Crystal; System; Method; Remark; Hf 4f7/2 core-level shift with respect to the substrate line [eV]
amorphous HfO2 with 6.7 OH groups/nm²; "surface Hf atom (bonded to 6 O, and to O of the adsorbate; 3.1 Å below the adsorbate-free surface's top heavy atom) beside reacted hexafluoroacetylacetone (enol) (split into C5HF6O2 (on Hf) and H (on O)), surface coverage 0.84 nm⁻²"; HSE06 ΔSCF on r²SCAN+rVV10 geometries; "its lab check passed, but had no case like this; one small patch, and a learned potential made the glass; other products may be lower; less sure for a transition metal in a compound"; 0.69